Simulation summary

Within LDA, the orthorhombic Zn5S3SeTe(100) surface (Imm2) (t_film = 3.9 Å) is found to have an electron affinity of 3.38 eV.

Within Stillinger-Weber (force field), the wurtzite ZnSe(10-10) surface (t_film = 14.0 Å) is found to have a surface energy γ of 0.82 J m⁻². When ZnSe (F-43m) is measured, the surface energy is 0.6 J/m² ((110) face, fracture energy, fracture experiments).

GaP was studied in PET-OMat-S (machine-learned potential), where its isotropic aggregate VP equals 5.942 km/s, its speed of sound (shear waves, polycrystal) equals 3.523 km/s and its Debye characteristic temperature from elastic data equals 422.0 K. In experiments on GaP (F-43m), the longitudinal speed of sound is 6.3 km/s, the transverse speed of sound is 3.75 km/s and the Debye temperature is 446 K (sphalerite).

Within HSEsol, the (010) surface of InAl2As3 (Imm2) (18.7 Å film) is found to have an electron affinity of 4.13 eV.

A neutral O interstitial in galena (PbS) (Fm-3m) (32-atom cell, S-rich) was studied in r2SCAN (remark: doubtful: it includes the strain energy of another functional's geometry), where its defect formation enthalpy ΔHf equals -0.20 eV.

Hg at the Na position (HgNa) in soda niter (NaNO3) (1 of 8 replaced) was studied in SCAN (remark: doubtful: it includes the strain energy of another functional's geometry), where its ΔE_sub equals 4.74 eV.

the orthorhombic PdNiInSb(100) surface (Pmn2_1) (t_film = 3.6 Å) was studied in r2SCAN+rVV10, where its density of states N(E) averaged over approximately EF ± 0.2 eV equals 0.643 states/eV per atom.

BaSr2HfTi2O9 (P-3m1) was studied in SevenNet-l3i5 (machine-learned potential), where its GH equals 94.45 GPa, its Young's modulus (Voigt–Reuss–Hill average) equals 237.2 GPa, its stiffness matrix element C11 equals 288.1 GPa, its stiffness matrix element C12 equals 101.3 GPa, its stiffness matrix element C13 equals 99.41 GPa and its stiffness matrix element C33 equals 280.3 GPa.

Within PBE+D3(BJ), a sheet of CuSnO2 (P4mm) (3 layers) is found to have a ⟨dNN⟩ of 2.025 angstrom, a thickness between the outermost atoms of 10.20 angstrom and a mean layer spacing of 4.328 angstrom.

A sheet of TiMoS4 (Cm) (1 layer) was studied in PBE, where its density of states N(E) averaged over approximately EF ± 0.2 eV equals 0.539 states/eV per atom.

Within PBE+D3(BJ), trigonal Te (P3121) (remark: doubtful: the k-mesh, or the interpolation on it, may be too coarse) is found to have an a of 4.373 angstrom and a lattice parameter c of 5.937 angstrom. Experiment gives Te (P3121) a = 4.457, c = 5.927 Å (A8 (Se type), hexagonal, 298 K).

hexagonal HfSe2 (P6_3/mmc) was studied in LDA (remark: doubtful), where its density of states N(E) averaged over approximately EF ± 0.2 eV equals 0.196 states/eV per atom.

tetragonal Pd2InSb (P4/mmm) was studied in PBEsol, where its density of states N(E) averaged over approximately EF ± 0.4 eV equals 0.393 states/eV per atom.

Within WC, the orthorhombic HfVSi4(010) surface (Amm2) (t_film = 7.1 Å) is found to have a workfunction of 4.60 eV.

cubic MnPd2Li (Fm-3m) was studied in r2SCAN, where its density of states N(E) averaged over approximately EF ± 0.2 eV equals 0.217 states/eV per atom, its avg. Fermi velocity vF equals 9.151 10⁵ m/s, its spin polarization P close to the Fermi level equals -4.15 % and its largest local spin magnetic moment μ_spin equals 4.058 μ_B.

A neutral vacant Pd site (VPd) in cubic Laves phase SrPd2 (Fd-3m) (calculated in a cell of 24 atoms) was studied in LDA, where its density of states N(E) averaged over approximately EF ± 0.4 eV equals 0.459 states/eV per atom.